Computed values

formula & space group & theory & remark & result \\
\hline
hexagonal TiAgAl2 & #187 & GGA-PBEsol & - & lowest optical phonon frequency at Γ (imaginary shown as negative) 93.46 cm^-1; e-ph resistivity at room temperature (I ∥ ab) 17.54 μΩ-cm; phonon-limited resistivity along the c axis at room temperature 66.97 μΩ-cm; electron mean free path at room temperature 8.289 nm \\
trigonal BaMg2Sb2 & #164 & GGA-PBEsol & without LO-TO splitting & highest phonon wavenumber at q = 0 (without LO–TO splitting) 237 cm^-1 \\